DFT results

compound  symmetry  method  remark  formation energy per atom [eV/atom]
ordered CuIn0.5Ga0.5Se2  I-42m  N12  -  -0.42
ZnBe2SSe2  Cmc21  DFT (PBEsol)  -  -0.83
BiLiS2  R-3m  DFT (PBEsol)  -  -0.63
NbLaBa2O6  I4/m  DFT (LDA)  doubtful: it includes the strain energy of another functional's geometry  -3.36
ZnCoSr2O2Se2  P3m1  DFT (PBEsol)  not the ground state  -1.63
GaCuLu  P63/mmc  vdW-DF-cx  doubtful: it includes the strain energy of another functional's geometry  -0.50
IrCo2Al3  Cmmm  optB86b-vdW  -  -0.72
MgGaAlSeS2Te  P1  DFT (PBEsol)  -  -0.85
PbCs2Cl3I  I4mm  DFT (LDA)  doubtful: it includes the strain energy of another functional's geometry  -1.69
Sn3S2Se4  P-3m1  r²SCAN+D3(BJ)  -  -0.48
In2Ga3Sb3As2  R3m  MACE-MPA-0 (machine-learned potential)  -  -0.17
Cu3K3As2  R-3m  TM  -  -0.26
NiSrF6  R-3  RPA@r²SCAN  doubtful: it includes the strain energy of another functional's geometry  -2.50
Y2Cu6B  Fm-3m  SevenNet-l3i5 (machine-learned potential)  -  -0.03
Zn3AuCa2  R-3m  hybrid DFT (HSE06)  -  -0.37
ZrSr6O8  Fm-3m  SOGGA  doubtful: it includes the strain energy of another functional's geometry  -2.93
IrMo  Amm2  hybrid DFT (HSE06)  doubtful: it includes the strain energy of another functional's geometry  -0.18
NiRuV  P-6m2  hybrid DFT (HSE06)  -  -0.07
Ti3SiN2  P63/mmc  optB88-vdW  doubtful: it includes the strain energy of another functional's geometry  -1.55
BeK2RbCsAs2  R3m  SCAN  -  -0.52
Al2GaP3  Immm  WC  doubtful: it includes the strain energy of another functional's geometry  -0.27
PdTaGe  P63mc  DFT (PBEsol)  -  -0.33
Cd2Ba2O2SeTe  P3m1  SevenNet-0 (machine-learned potential)  -  -1.63
PbSnSi2O8  P2/m  DFT (LDA)  -  -2.17
NiLa2Ge3  Pmm2  DFT (LDA)  -  -0.81
SrGeTeO6  P312  DFT (LDA)  doubtful: it includes the strain energy of another functional's geometry  -2.18
Ga5ScN6  P-4m2  DFT (LDA)  doubtful: it includes the strain energy of another functional's geometry  -1.11
HfRhP  P-62m  revTPSS  -  -1.25
Ga2BAs2Sb  Imm2  DFT (PBEsol)  -  -0.06
ZrIn3Y3Te8  R-3m  DFT (PBEsol)  -  -0.93
ordered Cd0.25Zn0.75Se  Pmm2  MACE-MPA-0 (machine-learned potential)  -  -0.69
ZrTeHBr  R3m  r²SCAN+D3(BJ)-ATM+SOC  -  -1.21